Simulation summary

According to r²SCAN molecular dynamics, one impact of a neutral 50 eV Ar atom on clean Si(100)-p(2×2) with buckled dimers (incident at 75° from the normal, on a line that passes 1.56 Å from Si at the top and 1.55 Å from Si 0.7 Å below the top, slab at 0 K, depths below the host's highest atom, negative above it) (remark: one trajectory, not a mean) has a change in potential energy ΔU at t = 0.8 fs of 0.00 eV, a change in potential energy ΔU at t = 5 fs of 0.00 eV, a change in potential energy ΔU at t = 9.2 fs of -0.01 eV, a change in potential energy ΔU at t = 13.4 fs of -0.03 eV, a change in potential energy ΔU at t = 17.6 fs of -0.04 eV and a change in potential energy ΔU at t = 21.7 fs of 0.03 eV.